{"formula": "Hg₃AsS₄Br", "sg": "P6₃mc, no. 186", "case": "on the r2SCAN structure", "xc": "an optimally tuned hybrid with spin-orbit coupling", "calculated E_g (direct) [eV]": 2.86}
{"formula": "hexagonal Na3Sb", "sg": "P63/mmc", "case": "on the r2SCAN+rVV10 structure", "xc": "G₀W₀@HSE06", "calculated E_g (direct) [eV]": 1.54, "lab value": "band gap = 1.1 eV (α)"}
{"formula": "Ir₂S₃", "sg": "Pbcn, no. 60", "xc": "HSE", "calculated E_g (direct) [eV]": 1.87}
{"formula": "Mo₃K₂O₁₀", "sg": "C2/c, no. 15", "xc": "r2SCAN+rVV10", "calculated E_g (direct) [eV]": 3.71}